Computed values

1. Cu2SiS3 (Imm2): DFT-r2SCAN formation energy -0.6 eV/atom
2. RbLi2As (R-3m): DFT-PBEsol bulk modulus 21 GPa
3. Hf2RuAu (Fm-3m, no. 225): DFT-PBEsol volume 18 Å³/atom
4. MoWAl (Fmm2): MACE-MPA-0 (machine-learned potential) volume 15 Å³/atom
5. TaCoAl5 (P4/mmm): DFT-HSE06 volume 15 Å³/atom
6. La4Au3Li (P4/mmm, no. 123): PET-OMat-S (machine-learned potential) formation energy -0.6 eV/atom
7. MgCdZn2Te2S2 (Cm, no. 8): SevenNet-0+D3(BJ) (machine-learned potential) bulk modulus 53 GPa
8. InGa2NSb2 (Cm): DFT-PBEsol formation energy 0.0 eV/atom
9. ordered Mg0.75Cd0.25 (Fm-3m, no. 225): DFT-PBEsol (remark: without LO-TO splitting) highest zone-center phonon frequency 234 cm-1
10. Cu2Pt (Fd-3m, no. 227): SCAN (remark: doubtful: it includes the strain energy of another functional's geometry) formation energy -0.1 eV/atom
11. Mg2ZnS2Se (Cmc2_1, no. 36): DFT-HSE06 mean electron effective mass 0.22 m_e
12. MgZr3Pt2AgAl2 (Amm2, no. 38): HSEsol calculated band gap 0.0 eV